Calculated properties

formula  space group  system  theory  result
GaMnMoC  P6<sub>3</sub>mc  B substituting for C, 1 out of 8  DFT-PBEsol  density of states within about 0.4 eV of the Fermi level 0.526 states/eV per atom; spin polarisation near the Fermi level -23.49 %; net spin moment of the cell 16.09 μB; largest spin moment on one atom 1.889 μB
Al<sub>4</sub>ZnAg<sub>3</sub>Ba<sub>2</sub>  P-4m2  -  BEEF-vdW  density of states within about 0.4 eV of the Fermi level 0.605 states/eV per atom
CoRu<sub>5</sub>NbTa<sub>3</sub>  Cm  -  DFT-HSE06  density of states within about 0.4 eV of the Fermi level 0.289 states/eV per atom
Rh<sub>7</sub>Mg<sub>4</sub>As<sub>6</sub>  Im-3m  Cu substituting for Mg, 1 out of 8  AM05  density of states within about 0.4 eV of the Fermi level 0.354 states/eV per atom
TaNbMo2Se8  Cm  -  MS-B86bl  density of states within about 0.4 eV of the Fermi level 0.519 states/eV per atom
ZnPt<sub>4</sub>La  Cmmm  -  OFR2  density of states within about 0.4 eV of the Fermi level 0.424 states/eV per atom
GaIr<sub>3</sub>Y<sub>2</sub>  P6<sub>3</sub>/mmc  -  GAM  density of states within about 0.4 eV of the Fermi level 0.648 states/eV per atom
Ti2Nb5Mo  I4/mmm  Ta substituting for Nb (14-fold site), 1 in 20  r2SCAN+SOC  density of states within about 0.4 eV of the Fermi level 1.386 states/eV per atom
W<sub>2</sub>Hf<sub>2</sub>C<sub>3</sub>Si  P6<sub>3</sub>/mmc  -  DFT-PBEsol  density of states within about 0.4 eV of the Fermi level 0.351 states/eV per atom
Zn<sub>2</sub>CoMn  P4mm  -  optPBE-vdW  density of states within about 0.4 eV of the Fermi level 0.752 states/eV per atom; spin polarisation near the Fermi level -11.40 %; largest spin moment on one atom 2.865 μB
Rh<sub>5</sub>Y<sub>2</sub>As<sub>2</sub>  P4/mmm  Ni substituting for Rh (14-fold site), 1 out of 20  vdW-DF-C09  density of states within about 0.4 eV of the Fermi level 0.536 states/eV per atom
W3B  Cmcm  neutral H interstitial, 24-atom cell  DFT-PBEsol  density of states within about 0.4 eV of the Fermi level 0.493 states/eV per atom